Calculated properties

HSE06 run on NaO₅PSn (C2/c, #15) finished: ΔHf = -2.16 eV per atom
r2SCAN+D3(BJ) run on ordered Hf₀.₇₅Zr₀.₂₅S₂ (R3̄m, #166) finished: ΔHf = -1.89 eV per atom
GGA-PBEsol run on Ni₃Rh₅ (P4/mmm, #123) finished: ΔHf = 0.05 eV per atom
r²SCAN run on CoNiB2 (Pmc21) (remark: doubtful: it includes the strain energy of another functional's geometry) finished: ΔHf = -0.26 eV per atom
HSE06 run on Sc4SnTe3 (Pm-3m) (remark: doubtful: it includes the strain energy of another functional's geometry) finished: ΔHf = -1.15 eV per atom
optB86b-vdW run on GaMgNi₂ (P4₂/mmc, #131) (remark: doubtful: it includes the strain energy of another functional's geometry) finished: ΔHf = -0.33 eV per atom
r²SCAN run on As₄BeMgPbSn (C2, #5) finished: ΔHf = -0.25 eV per atom
MACE-MPA-0+D3(BJ) (machine-learned potential) run on ordered Hg₀.₅Zn₀.₅Se₀.₅Te₀.₅ (C2, #5), P1 ordering, 50% unlike pairs finished: ΔHf = -0.31 eV per atom
vdW-DF-C09 run on MnAu3 (I4/mmm) (remark: not the ground state; doubtful: it includes the strain energy of another functional's geometry) finished: ΔHf = 0.03 eV per atom
HSE06 run on AgAs₂Ca₂Hg (P6̄m2, #187) (remark: doubtful: it includes the strain energy of another functional's geometry) finished: ΔHf = -0.67 eV per atom
rMS-RPBEl run on CoFe₅ (P2/m, #10) (remark: doubtful: it includes the strain energy of another functional's geometry) finished: ΔHf = -0.05 eV per atom
PET-OMat-S (machine-learned potential) run on C₆Mo₂Si₃Zr (P3m1, #156) finished: ΔHf = 0.09 eV per atom